First-principles data

## near-interfacial V_O in model 2 of an amorphous SiO₂/InGaZnO₄ bilayer, both layers amorphous, at a depth of 1.7 Å in amorphous SiO₂ from interface 1
HSE06 hybrid DFT results
remark: one site in one model; includes a wider rearrangement of the stack; this method missed its lab check
transition level above valence band of amorphous InGaZnO4 (+2/0): 2.26 eV

## interstitial O near the a-Al₂O₃/a-InGaZnO₄ interface, d = 0.9 Å from interface 2 into a-Al₂O₃, bonding: 2 O (q = +2), 3 Al (q = -2)
r2SCAN meta-GGA results
remark: one site in one model; the glass itself may hold the carrier; not converged with the cell's size; its depth differs with its charge; the same calculation in HSE06 missed its lab check
transition level above valence band of amorphous InGaZnO4 (+1/0): 0.47 eV